{"compound": "the reaction BH3* → BH2* + H* on Mo(110) precovered with 2.3 acac per nm²", "system": "1.75 nm² cell, acac: acetylacetonate", "method": "harmonic transition-state theory on rev-vdW-DF2", "remark": "this method missed its lab check on clean surfaces' barriers; the layer has a lower arrangement that the search missed; the barrier may be too high, as the path starts above the reactants' lowest state", "lg(k_fwd/s⁻¹) at 200 °C": 9.1, "lg(k_fwd/s⁻¹) at 300 °C": 9.9, "lg(k_fwd/s⁻¹) at 400 °C": 10.5}
{"compound": "loss of one H atom from adsorbed CH2CCHC to the Ir(100) surface, leaving CHCCHC* and H*", "method": "harmonic transition-state theory on r2SCAN+rVV10//rev-vdW-DF2", "remark": "the same calculation in rev-vdW-DF2 missed its lab check on barriers", "lg(k_fwd/s⁻¹) at 200 °C": 13.0, "lg(k_fwd/s⁻¹) at 300 °C": 13.1, "lg(k_fwd/s⁻¹) at 400 °C": 13.1, "log10 of the reverse rate coefficient in s⁻¹ per surface site at 300 °C, for unit coverages of the reacting species": 6.1}
{"compound": "elementary step Ru(CH3)F4* + H* → RuF4* + CH4* on Al/Ru-terminated RuAl(110)", "method": "harmonic transition-state theory on RPBE//rev-vdW-DF2", "remark": "the barrier may be far too high, as the top wasn't joined to the reactant; no saddle, as the path falls straight to the products", "log₁₀(k_1/s⁻¹), forward step, per site with θ = 1 for each adsorbed reactant, T = 200 °C": 0.5, "log₁₀(k_1/s⁻¹), forward step, per site with θ = 1 for each adsorbed reactant, T = 300 °C": 2.8, "log₁₀(k_1/s⁻¹), forward step, per site with θ = 1 for each adsorbed reactant, T = 400 °C": 4.4, "log10 of the reverse rate coefficient in s⁻¹ per surface site at 300 °C, for unit coverages of the reacting species": -2.3}
{"compound": "elementary step RhO(CHD)* → RhO* + CHD* over Rh(100)", "system": "chd: 1,3-cyclohexadiene", "method": "harmonic transition-state theory on r2SCAN+rVV10//rev-vdW-DF2", "remark": "the same calculation in rev-vdW-DF2 missed its lab check on barriers", "lg(k_fwd/s⁻¹) at 200 °C": 8.1, "lg(k_fwd/s⁻¹) at 300 °C": 8.9, "lg(k_fwd/s⁻¹) at 400 °C": 9.4, "log10 of the reverse rate coefficient in s⁻¹ per surface site at 300 °C, for unit coverages of the reacting species": 8.2}